Task: estimate the RPA@r2SCAN result for ScPS$_2$Se$_2$ (C2, monoclinic).
Answer: energy of formation -0.91 eV/atom

In the lab, LaAsO4 (P21/c) shows a formation enthalpy of -1556.9 kJ/mol (298 K).
Task: estimate the SevenNet-0 (machine-learned potential) result for LaAsO4 (I41/amd).
Answer: energy of formation -2.42 eV/atom

Task: estimate the DFT-LDA result for Cd$_2$SeTe (P3m1, trigonal).
Answer: energy of formation -0.43 eV/atom

Task: estimate the DFT-LDA result for SnGe$_5$Si$_2$ (Pmm2, orthorhombic) (remark: doubtful: it includes the strain energy of another functional's geometry).
Answer: energy of formation 0.05 eV/atom

Task: estimate the RPA@r2SCAN result for VSiW (I4mm, tetragonal).
Answer: energy of formation -0.17 eV/atom

Q: What does r2SCAN+SOC give for Ca$_2$SrN$_2$ (P$\bar{3}$m1, trigonal)?
A: The energy of formation is -0.83 eV/atom.

Task: estimate the MACE-MPA-0 (machine-learned potential) result for Sb3O4Br (P4/mmm).
Answer: energy of formation -1.30 eV/atom

Q: What does PET-MAD-S 1.6 (machine-learned potential) give for In$_3$Pd$_2$Pt (P4/mmm, tetragonal)?
A: The energy of formation is -0.53 eV/atom.

Task: estimate the r²SCAN result for In$_4$PAs$_3$ (P$\bar{4}$m2, tetragonal).
Answer: energy of formation -0.38 eV/atom

Q: What does SCAN give for Zn$_3$Pb$_3$Te$_5$Se (Cm, monoclinic) (remark: doubtful: it includes the strain energy of another functional's geometry)?
A: The energy of formation is -0.31 eV/atom.

Q: What does PET-OMat-S (machine-learned potential) give for Hf$_2$TaS$_2$Se$_4$ (P3m1, trigonal) (remark: doubtful: it includes the strain energy of another functional's geometry)?
A: The energy of formation is -1.20 eV/atom.

Q: What does SevenNet-l3i5+D3(BJ) (machine-learned potential) give for Ca4MgTe5 (Immm)?
A: The energy of formation is -1.50 eV/atom.

Task: estimate the HSE result for Mo$_3$VTa$_2$ (P4/mmm, tetragonal) (remark: doubtful: it includes the strain energy of another functional's geometry).
Answer: energy of formation -0.16 eV/atom

Q: What does r²SCAN give for Ba$_8$Si$_3$GeO$_{16}$ (Pm, monoclinic)?
A: The energy of formation is -3.13 eV/atom.

Task: estimate the DFT-LDA result for CdZnC$_2$N$_4$ (R$\bar{3}$m, rhombohedral) (2:2 superlattice) (remark: doubtful: it includes the strain energy of another functional's geometry).
Answer: energy of formation -0.14 eV/atom

Q: What does MS2 give for TiNbSiC (P-6m2)?
A: The energy of formation is -0.68 eV/atom.